{"compound": "I-42d AgAlS2(101) on Pbcm CaNb2O4(100)", "method": "r²SCAN+rVV10 with HSE06 band edges", "hole barrier from AgAlS₂ into CaNb₂O₄ [eV]": -1.60, "electron barrier from CaNb₂O₄ into AgAlS₂ [eV]": -0.500}
{"compound": "P-4m2 Si3Ge(112) [diamond structure (110)] on Fd-3m La2Zr2O7(110)", "method": "r²SCAN+rVV10 with HSE06 band edges", "hole barrier from Si₃Ge into La₂Zr₂O₇ [eV]": 3.43, "electron barrier from La₂Zr₂O₇ into Si₃Ge [eV]": -1.29}